Crystal; Symmetry; Theory; CBM effective mass [m_e]
SeTe2Zn3; P3m1; DFT-PBEsol; 0.09